With r2SCAN+U+rVV10, we obtain for LiMnO2 (space group Pnma) a density ρ of 4.28 g/cc and an energy above the lowest-energy combination of other phases of 65 meV atom⁻¹. Experiment gives LiMnO2 (orthorhombic, Pmmn) a density of 4.2 g/cm³.

Calculations on hexagonal V2BeB3 (space group P6_3/mmc) with r²SCAN yield a B0 of 263 GPa.

With r²SCAN, we obtain for trigonal FeIn2O4(OH) (space group P3m1) an atomic volume of 11.4 Å³ per atom.

Calculations on trigonal Dy2SeS2 (space group P-3m1) with r²SCAN yield a density ρ of 6.37 g/cc and an energy above the lowest-energy combination of other phases of 70 meV atom⁻¹.

With r²SCAN, we obtain for cubic Ba2LuBiO6 (space group Fm-3m) an energy cost of O2 loss of 3.96 eV per molecule and a first-step weight loss due to O2 release of 2.1 %.

With PBE, we obtain for trigonal CsHgBi (space group P3_121) a net magnetic moment μ of 0.00 μB/atom.

With r2SCAN+rVV10, we obtain for monoclinic ZnMnPN3 (space group Cc) a calculated min. direct gap of 2.42 eV.

With r2SCAN+rVV10, we obtain for LaHBr2 (space group P63/mmc) a density ρ of 4.88 g/cc, an energy above the lowest-energy combination of other phases of -42 meV atom⁻¹ and a crystal binding energy relative to isolated atoms of 4.22 eV per atom.

Calculations on Y2NbBe4S (space group P-6m2) with r²SCAN yield a B0 of 101 GPa.

Calculations on cubic SrCaCuH6 (space group F-43m) with r²SCAN yield an atomic volume of 10.6 Å³ per atom.

With PBE, we obtain for RuGa2 (space group Fddd) an atomic volume of 14.4 Å³ per atom.

With r2SCAN+rVV10, we obtain for rhombohedral PrMgSb2Te6 (space group R3) a density ρ of 5.62 g/cc, an energy above the lowest-energy combination of other phases of 173 meV atom⁻¹ and a density of states at the Fermi level of 0.74 per eV per atom.

With PBE, we obtain for monoclinic LaTaSiO6 (space group C2/c) a calculated min. direct gap of 2.85 eV.

Calculations on monoclinic Sr2Ir2GeAs (space group P2_1) with r²SCAN yield an atomic volume of 23.6 Å³ per atom.

With r2SCAN+U, we obtain for triclinic LiCo6O7 (space group P1) a net magnetic moment μ of 0.07 μB/atom.

Calculations on rhombohedral NiBN (space group R3m) with r²SCAN yield a density ρ of 6.07 g/cc, an energy above the lowest-energy combination of other phases of 172 meV atom⁻¹, a crystal binding energy relative to isolated atoms of 5.96 eV per atom and a density of states at the Fermi level of 0.37 per eV per atom.

With r2SCANh, we obtain for monoclinic Li2ZnAl2S5 (space group P2_1) a calculated min. direct gap of 4.72 eV and a density ρ of 2.47 g/cc.

With r²SCAN, we obtain for orthorhombic CoBe4C (space group Cmcm) a density ρ of 3.88 g/cc, an energy above the lowest-energy combination of other phases of 41 meV atom⁻¹, a crystal binding energy relative to isolated atoms of 4.80 eV per atom and a density of states at the Fermi level of 0.09 per eV per atom.

Calculations on orthorhombic Rb2SnTa2O7 (space group Fmm2) with HSE06 yield a calculated bandgap of 3.27 eV.

With r²SCAN, we obtain for trigonal Cu2MgS2 (space group P-3m1) a formation energy of -0.75 eV per atom.

With r²SCAN, we obtain for hexagonal Ti4SnB2Te (space group P-6m2) (nonmagnetic calculation) a density ρ of 5.95 g/cc, a crystal binding energy relative to isolated atoms of 5.19 eV per atom and a density of states at the Fermi level of 0.48 per eV per atom.

With PBE, we obtain for IrSbTe (space group Pca21) a formation energy of -0.39 eV per atom.

With r2SCAN+U, we obtain for Sr3NiCoO5 (space group C2/c) a calculated bandgap of 2.04 eV.

Calculations on tetragonal LaPd5Au2 (space group P4/mmm) with r2SCAN+rVV10 yield a density ρ of 12.91 g/cc, an energy above the lowest-energy combination of other phases of 50 meV atom⁻¹, a crystal binding energy relative to isolated atoms of 4.69 eV per atom and a density of states at the Fermi level of 0.44 per eV per atom.